According to r²SCAN, a neutral vacancy on the Ga sublattice (VGa) (site 2 of 3) in ordered Ga0.6Al0.4As (R3m) (40-atom cell, chemical potentials of the pure elements) (remark: doubtful: it includes the strain energy of another functional's geometry) has a formation energy E_f of 4.04 eV.
At the GGA-PBEsol level, a neutral vacancy on the Ba sublattice (VBa) in cubic barium zirconate (Pm-3m) (40-atom cell, chemical potentials of the pure elements) shows a formation energy E_f of 8.84 eV.
At the r²SCAN level, a neutral vacancy on the Hf sublattice (VHf) in ordered Hf0.5Zr0.5 (P-6m2) (Hf-rich environment, 36 atoms per supercell) shows a formation energy E_f of 2.48 eV.
According to PBE+D3(BJ), a neutral vacancy on the Au sublattice (VAu) (12-fold site) in γ-brass Au5Cd8 (Cd-rich environment, 26 atoms per supercell) (remark: doubtful: it includes the strain energy of another functional's geometry) has a formation energy E_f of 0.38 eV.
According to vdW-DF-cx, a neutral vacancy on the Ti sublattice (VTi) in CdI2-type titanium ditelluride (Te-rich environment, 27 atoms per supercell) (remark: doubtful: it includes the strain energy of another functional's geometry) has a formation energy E_f of 1.22 eV.
At the PET-OMat-S (machine-learned potential) level, a neutral vacancy on the Ti sublattice (VTi) in Ti-Nb-Al compound Ti2NbAl9 (C2/m) (36-atom cell, chemical potentials of the pure elements) shows a formation energy E_f of 2.33 eV.
According to SevenNet-l3i5 (machine-learned potential), a neutral vacancy on the Ge sublattice (VGe) (site 6 of 7) in ordered Ge0.7Si0.3 (Cm) (Si-rich environment, 30 atoms per supercell) has a formation energy E_f of 2.01 eV.
At the SevenNet-0 (machine-learned potential) level, a neutral vacancy on the Zn sublattice (VZn) in magnesium cadmium zinc oxide Mg2CdZnO4 (R-3m) (32-atom cell, chemical potentials of the pure elements) shows a formation energy E_f of 4.38 eV.
At the PET-OMat-S (machine-learned potential) level, a neutral Hf-on-Ni antisite (16-fold site) in HfNi5 (F-43m) (24-atom cell, Ni-rich) shows a formation energy E_f of 0.78 eV.
According to r²SCAN+rVV10, a neutral vacancy on the Se sublattice (VSe) (site 1 of 4) in Mo1 S2 Se2 W1 (P3m1) (36-atom cell, chemical potentials of the pure elements) has a formation energy E_f of 2.92 eV.
At the GGA-PBEsol level, a neutral vacancy on the Ti sublattice (VTi) in C1 Hf1 N2 Ti2 (P-3m1) (24-atom cell, chemical potentials of the pure elements) shows a formation energy E_f of 5.38 eV.
According to PET-MAD-S 1.6+D3(BJ) (machine-learned potential), a neutral vacancy on the In sublattice (VIn) (site 1 of 3) in ordered In0.75Ga0.25Se (P3m1) (32-atom cell, chemical potentials of the pure elements) has a formation energy E_f of 2.77 eV.
According to r²SCAN, a neutral Ni interstitial in LaNiSi (I41md) (30-atom cell, from the pure elements) (remark: doubtful: it includes the strain energy of another functional's geometry) has a formation energy E_f of 0.36 eV.
According to GGA-PBE, a neutral vacancy on the Nb sublattice (VNb) in molybdenum niobium nitride MoNbN2 (P-6m2) (36-atom cell, chemical potentials of the pure elements) has a formation energy E_f of 0.30 eV.
At the GGA-PBE level, a neutral Si vacancy (site 5 of 8) in SnSi4 (Cm) (30-atom cell, Si-rich) (remark: doubtful: it includes the strain energy of another functional's geometry) shows a formation energy E_f of 2.85 eV.
According to PET-OMat-S (machine-learned potential), a neutral interstitial H atom (H_{i}) in Cd5 Hg1 S5 Se1 (P31m) (36-atom cell, chemical potentials of the pure elements) has a formation energy E_f of 0.61 eV.